First-principles data

At the transition-state theory with Eckart tunneling on PBE0-D3(BJ)//ωB97X-D3(BJ) level, the bimolecular gas-phase addition step CH$_3$OH + MoO$_2$Cl$_2$ → MoO(CH$_3$O)(OH)Cl$_2$ (remark: not checked against measurements; may be far slower at low pressure) shows a log₁₀ of the second-order rate constant (cm³ molecule⁻¹ s⁻¹) in the infinite-pressure limit at 100 °C of -22.4, a log₁₀ of the second-order rate constant (cm³ molecule⁻¹ s⁻¹) in the infinite-pressure limit at 200 °C of -20.9, a log₁₀ of the second-order rate constant (cm³ molecule⁻¹ s⁻¹) in the infinite-pressure limit at 300 °C of -19.8 and a log₁₀ of the second-order rate constant (cm³ molecule⁻¹ s⁻¹) in the infinite-pressure limit at 400 °C of -18.9. According to optB88-vdW//rev-vdW-DF2, the reaction TiCp(NH)* → Ti(NH)* + (Cp)* on N/Ti-terminated TiN(100) (remark: this method puts whole depositions too far uphill) has a reaction energy relative to isolated adsorbed species, without coadsorbate interactions of 1.86 eV. According to rev-vdW-DF2//r2SCAN+rVV10, TiCl$_4$ adsorption on the bare tetragonal-phase SrTiO$_3$(001) slab, SrO termination (molecular adsorption, coverage 0.83 nm⁻²) (remark: not checked against measurements; the real surface's reconstruction is left out; a bond of the surface opens) has an energy of adsorption, negative when adsorption is favorable of -4.09 eV. According to r2SCAN+rVV10, single Cr atom on freestanding 1H-MoSe$_2$ monolayer with an Se divacancy formed by removing the top and bottom Se atoms of one column (at the site where it adsorbs) has a q$_{Bader}$(Cr) of 0.69 e, a Hirshfeld magnetic moment of Cr of 4.20 Bohr magnetons, a M$_{tot}$ of 4 Bohr magnetons and a nearest-neighbor Cr–Mo distance of 2.74 Å. According to r2SCAN+rVV10, aluminum-doped ZrO$_2$, antipolar orthorhombic phase (Pbca), 6.25% of cation sites doped, 1.56% of oxygen sites vacant as compensation (-1% biaxial strain relative to the polar phase's (111) plane, lowest-energy orientation for this phase, one Zr$_{30}$Al$_2$O$_{63}$ SQS cell) has an average AIM (Bader) charge of Al of 2.59 e, an average AIM (Bader) charge of Zr of 2.69 e and an average AIM (Bader) charge of O of -1.36 e. According to HSE06 on r2SCAN geometries, substitutional Si on the N site at the (111) intrinsic stacking fault in BN (No. 216) (q = -1) (remark: not checked against measurements) has a dopant segregation energy at the site closest to the fault plane, taken from the side of the polar fault with the lower dopant energy, negative values meaning segregation is favored of -0.176 eV. At the HSE06 on r2SCAN geometries level, a Zn atom (bonded to 3 O and 1 H; to 4 O without the defect; 1.72 Å from the defect) at an O vacancy holding one H (charge +1; as H on metal; the missing O was bonded to 1 In and 3 Zn; nearest metals Zn at 2.0 Å, Zn at 2.0 Å, In at 2.4 Å, Zn at 2.4 Å and Zn at 3.2 Å) in a-InZnO (In:Zn = 1:3) (remark: such values missed their lab check; a learned potential made the glass) shows a ⁶⁷Zn quadrupole coupling constant (C_Q) of 16.6 MHz. At the ωB97M-V//ωB97X-D3(BJ) level, gaseous Ga(O2CH)3 (name: tris(formato)gallium) (remark: not checked against measurements) shows a vertical IE of 11.61 eV, an ionization energy (adiabatic, cation rearranged) of 10.27 eV, an adiabatic electron affinity including structural rearrangement of the anion of 0.95 eV and a vertical detachment energy (VDE) of the structurally rearranged anion of 3.62 eV.